Task: estimate the r2SCAN+rVV10 result for a neutral aluminum vacancy (V(Al)) in Al2B5N7 (Cm, #8) (70-atom host supercell).
Answer: net μ_spin per cell 3 μB and highest spin moment of any atom 0.493 μB

Task: estimate the DFT-r2SCAN result for the Zn2Cu2PdTi2(10-11) surface (R-3m, #166) (film thickness 10.8 Å).
Answer: total magnetic moment per atom 0.31 Bohr magnetons per atom

Task: estimate the DFT (LDA) result for the strontium carbonate(110) surface (Ama2, #40) (film thickness 10.7 Å).
Answer: conduction band minimum below the vacuum level 1.03 eV

Q: What does MS0 give for the A15 molybdenum(001) surface (film thickness 3.1 Å) (remark: doubtful: it includes the strain energy of another functional's geometry)?
A: The specific surface energy is 3.06 J m-2.
As measured, Mo (phase not stated) has a mean surface energy of 2.63 J/m² (at melting point, in vacuum, zero creep).

Task: estimate the HSE12s result for the (010) surface of Zr3Ni2Si4 (C2/m) (7.8 Å film).
Answer: E_vac − EF 4.33 eV

Task: estimate the rev-vdW-DF2 result for CrTe3Se8 (P-3m1).
Answer: volume 25.2 Å3/atom

Task: estimate the optB88-vdW result for the TiRb2F5(010) surface (Immm, #71) (film thickness 12.6 Å) (remark: doubtful: it includes the strain energy of another functional's geometry).
Answer: specific surface energy 0.64 J m-2

Q: What does DFT-r2SCAN give for VSc2MgO6 (P1, #1)?
A: The highest spin moment of any atom is 0.813 μB.